First-principles data

DFT-PBEsol gives W2Ta3C5 in No. 139 (remark: doubtful: it includes the strain energy of another functional's geometry) a formation energy per atom of -0.37 eV atom⁻¹.

WC predicts that HgCdCs2Cl6 in No. 225 (remark: doubtful) has a hole effective mass (harmonic mean over directions) of 0.516 m_0.

PET-OMat-S (machine-learned potential) predicts that AlGaP2 in No. 115 (-1.6% (100) biaxial strain) has an average volume per atom of 20.4 Å3/atom.

DFT-PBE predicts that a nanosheet of TiHfS2Se2 (uniaxially strained by +0.8% along a shortest lattice vector) has an ionization energy of 5.52 eV.

DFT-PBE predicts that Hf3GeO8 in No. 221 (remark: doubtful: the gap is so narrow that the bands may be crossed or inverted) has a theoretical direct band gap of 0.067 eV.

PET-OMat-S (machine-learned potential) predicts that Ga2HgAs2 in No. 65 has a formation energy per atom of 0.10 eV atom⁻¹.

SevenNet-l3i5 (machine-learned potential) predicts that SnSi4Ge5 in No. 8 (+4.5% uniaxial deformation along [001]) has an elastic strain energy of 13.20 meV per atom and a uniaxial stress σ (positive in tension) of 4.058 GPa.

DFT-PBE gives MoHfN2 in No. 187 (sheared by +2.25% between the [11-20] and [0001] axes) a near-Fermi-level density of states (DOS, window half-width ≈ 0.2 eV) of 0.277 states/eV per atom and a mean Fermi velocity ⟨v_F⟩ of 2.444 10⁵ m/s.

DFT-r2SCAN predicts that WVO5 in No. 31 (+2.4% biaxial strain parallel to (001), zero out-of-plane strain) has a magnetization M of 0.14 μB/atom.

DFT-PBEsol predicts that Ge7Se6Te in C2/m has an average volume per atom of 22.0 Å3/atom.

PBE+D3(BJ) predicts that PbSiS4 in P-4m2 (remark: doubtful) has a hole effective mass (harmonic mean over directions) of 1.179 m_0.

DFT-PBEsol gives RbBiTe2 in P63/mmc an average volume per atom of 37.7 Å3/atom.